Computed values

- Sr2Mg4Sn3Bi [P-4m2], neutral Mg vacancy (V_Mg) (site 2 of 3), supercell size: 30 atoms: HSEsol (remark: doubtful) mean density of states in a window of roughly ±0.4 eV centred on E_F 0.244 states/eV per atom
- Li2WF6 [P-31m], neutral H in an interstitial position (H_i), supercell size: 27 atoms: OFR2 (remark: doubtful: the average over energy may be far from the value at the Fermi level itself, and can even change the other way) mean density of states in a window of roughly ±0.4 eV centred on E_F 0.855 states/eV per atom
- Mg6InGa5 [C2/m], neutral Ga interstitial, 24-atom cell: r2SCAN+D3(BJ)-ATM mean density of states in a window of roughly ±0.4 eV centred on E_F 0.332 states/eV per atom
- Zr2InSn [P4/mmm], neutral Sn antisite on the In site (Sn_In), supercell size: 32 atoms: DFT-HSE06 mean density of states in a window of roughly ±0.4 eV centred on E_F 0.418 states/eV per atom
- V5Se2S2 [C2/m]: DFT (LDA) mean density of states in a window of roughly ±0.4 eV centred on E_F 0.717 states/eV per atom
- Al4Hf2ZrC6 [R-3m], Zn incorporated on the Al sublattice (Zn_Al) (site 1 of 2), 1 out of 16: DFT-PBEsol mean density of states in a window of roughly ±0.4 eV centred on E_F 0.171 states/eV per atom
- W3MoSi8 [P4/mmm], neutral Mo antisite on the W site (Mo_W) (site 2 of 2), supercell size: 48 atoms: DFT-PBEsol mean density of states in a window of roughly ±0.4 eV centred on E_F 0.129 states/eV per atom
- HfRh6Sb [P4/mmm], Cu incorporated on the Rh sublattice (Cu_Rh) (site 2 of 2), 1 out of 24: DFT-r2SCAN mean density of states in a window of roughly ±0.4 eV centred on E_F 0.701 states/eV per atom
- YScCu [P4/nmm], neutral Cu antisite on the Sc site (Cu_Sc), supercell size: 24 atoms: DFT-r2SCAN mean density of states in a window of roughly ±0.4 eV centred on E_F 1.044 states/eV per atom
- Nb2MoZn [P4/mmm], Hf incorporated on the Nb sublattice (Hf_Nb), 1 out of 16: DFT-PBEsol mean density of states in a window of roughly ±0.4 eV centred on E_F 0.565 states/eV per atom
- V4SiSb2 [C2/c], Ge incorporated on the Si sublattice (Ge_Si), 1 out of 4: r2SCAN+D3(BJ)+SOC mean density of states in a window of roughly ±0.4 eV centred on E_F 0.784 states/eV per atom
- Y8C3NS4 [R-3m], Te substituting for S (site 2 of 2), 1 in 8: DFT-HSE06 mean density of states in a window of roughly ±0.4 eV centred on E_F 0.132 states/eV per atom